DFT results

crystal	space group	functional	result
CsLuF4	No. 63	DFT-r2SCAN	effective mass of electrons along the crystallographic b axis 0.53 m_e; electron m* (∥ a) 0.54 m_e; c-axis electron effective mass 0.57 m_e
Y4NiPd3	No. 6	DFT-r2SCAN	L* (CIELAB colour) 77; redness (a*) -1; color parameter b* 5; chroma in the CIE L*a*b* colour space 5